Q: What does hybrid DFT (HSE06) give for Li3BN2 in C2/m?
A: The calculated least direct gap is 5.10 eV.

Q: What does a calculation of effective masses (r2SCAN on HSE06+D3's structure, without spin-orbit coupling) give for NaBaBi in Pnma?
A: The hole mass in the lightest direction is 0.27 mₑ, the hole mass in the heaviest direction is 0.79 mₑ, the holes' distance to the next band at their edge is 0.11 eV, the electrons' least distance to the next band, among the states near their edge is 0.35 eV, the holes' least distance to the next band, among the states near their edge is 0.04 eV and the mean mass of the heavier carrier in r2SCAN is 0.46 mₑ.

Task: estimate the DFT (r2SCAN) result for ScNbMo2Ga in P4/nmm.
Answer: volume 17 Å³/atom

Q: What does DFT (r2SCAN) give for Li2ZnF4 in C2/m?
A: The electronic permittivity is 1.99, the lowest optical vibration is 55 cm⁻¹, the highest vibration at Γ, with the longitudinal shift is 667 cm⁻¹, the total width of the hyperbolic ranges is 393 cm⁻¹ and the lowest polar vibration is 149 cm⁻¹.